Mg8Pd2Si [C2/m] / r²SCAN / unscreened Drude ħω_p: 5.14 eV / smallest principal value of unscreened ħω_p: 4.53 eV / energy of the lowest plasmon mode: 12.33 eV / localized surface plasmon resonance quality factor −ε_1/ε_2 at 633 nm: 0.55 / solar absorptivity of the opaque material: 29 % / visible light transmittance of a 10 nm film: 20 %
ScAuSn [P63mc], 119Sn Mössbauer spectrum / r²SCAN / Sn Mössbauer shift δ (w.r.t. CaSnO3 or SnO2): 1.60 mm/s / electric quadrupole splitting at the tin nucleus: -0.69 mm/s / tin electric field gradient (V_zz): 8.36 ×10²¹ V/m² / Sn-site field-gradient asymmetry parameter: 0.00
orthorhombic S4Sr2U [Pbam, #55] / r2SCAN+rVV10 / strontium electric field gradient (V_zz): -3.37 ×10²¹ V/m² / Sr-site field-gradient asymmetry parameter: 0.99 / absolute value of eQV_zz/h at the strontium nucleus: 24.9 MHz / Sr NQR frequency ν_NQR (highest line): 3.79 MHz
monoclinic LaNiY [P2_1/m, #11] / r²SCAN / imaginary dielectric function ε_2 (interband only) at 0.5 eV: 73 / imaginary dielectric function ε_2 (interband only) at 0.75 eV: 42 / imaginary dielectric function ε_2 (interband only) at 1 eV: 28 / imaginary dielectric function ε_2 (interband only) at 1.25 eV: 27 / imaginary dielectric function ε_2 (interband only) at 1.5 eV: 27 / imaginary dielectric function ε_2 (interband only) at 2 eV: 18
orthorhombic Co5GaMn6 [Cmmm, #65] / r2SCAN + SOC / magnetic anisotropy constant K: 0.28 MJ/m³ / magnetic anisotropy energy (MAE): 0.024 meV per magnetic atom / μ₀H_K: 0.33 T / hardness parameter κ: 0.28 / theoretical maximum energy product: 478 kJ/m³ / magnetization due to electron spin: 2.15 T
LaRh4Ga6 [P-6m2] / r²SCAN / volume-specific absorption cross-section σ_abs/V of a small sphere in H₂O (400–700 nm): 19 μm²/μm³ / volume-specific absorption cross-section σ_abs/V of a small sphere in H₂O (700–1350 nm): 4.2 μm²/μm³
MgSc6S8 [Fm-3m] / HSE06 / calculated band gap: 0.0 eV
cubic InPdTe [F-43m, #216] / r²SCAN / Fermi-level density of states: 0.45 per eV per atom